We ran harmonic transition-state theory on r²SCAN+rVV10//rev-vdW-DF2 on TaI* → Ta* + I* on Al-terminated Al₃Ta(110) with 17.2 Al/nm² preadsorbed (1.4 nm² cell) (remark: the same calculation in rev-vdW-DF2 missed its lab check on clean surfaces' barriers; the surface itself rearranges; an adsorbed state may be short-lived; the barrier may be far too high, as the path may not begin at the reactant's lowest pose; only an estimate, as no saddle converged) and found that its log10(k_f/s⁻¹) at 200 °C is 3.0, its log10(k_f/s⁻¹) at 300 °C is 4.8 and its log10(k_f/s⁻¹) at 400 °C is 6.1. We ran harmonic transition-state theory on optB88-vdW//rev-vdW-DF2 on the cleavage reaction N₂H₄(a) → 2 NH₂(a) on the N(CH₃)₂-covered Mo(110) facet (2.7 N(CH₃)₂ per square nanometre) (1.12 nm² cell) (remark: the same calculation in rev-vdW-DF2 missed its lab check on clean surfaces' barriers) and found that its log10(k_f/s⁻¹) at 200 °C is 12.6, its log10(k_f/s⁻¹) at 300 °C is 12.7, its log10(k_f/s⁻¹) at 400 °C is 12.9 and its log10 of the reverse rate constant in s⁻¹ at 300 °C, per site at unit coverages is -14.6. We ran harmonic transition-state theory on RPBE//rev-vdW-DF2 on the reaction Ni(Me-amd)2* → Ni(Me-amd)* + Me-amd* on Al/Ni-terminated NiAl(110) precovered with 11.0 H per nm² (1.64 nm² cell, Me-amd: N,N'-dimethylacetamidinate) (remark: the barrier may be far too high, as the path may not begin at the reactant's lowest pose; may be too fast, as any rise to the separated fragments isn't counted) and found that its log10(k_f/s⁻¹) at 200 °C is 2.0, its log10(k_f/s⁻¹) at 300 °C is 4.1, its log10(k_f/s⁻¹) at 400 °C is 5.6 and its base-10 logarithm of the reaction probability per incident gas molecule at 300 °C, if not blocked by the layer is -13.6. When the reaction HN(CH3)2* → N(CH3)2* + H* on Sc/Si-terminated ScSi(010) (axes c < a < b) is calculated with harmonic transition-state theory on rev-vdW-DF2 (remark: this method missed its lab check on barriers), the log10(k_f/s⁻¹) at 200 °C is 5.0, the log10(k_f/s⁻¹) at 300 °C is 6.3, the log10(k_f/s⁻¹) at 400 °C is 7.3, the log10 of the reverse rate constant in s⁻¹ at 300 °C, per site at unit coverages is 1.8 and the reactive sticking coefficient at 300 °C (log10) is -0.5.